Calculated properties

[HSE] hexagonal La2O3, lanthanum–oxygen divacancy (V_La–V_O), charge -2, spin 1/2, on the O site with 4 La at a mean 2.39 Å, about Cs symmetry, nucleus: La with 7 O at 2.36 to 2.75 Å, 5.51 Å from the atom with the most spin (remark: the isotropic part lacks core polarization): isotropic ¹³⁹La hyperfine coupling a = 11.1 MHz, axial ¹³⁹La hyperfine coupling b (A∥ = a + 2b) = 0.39 MHz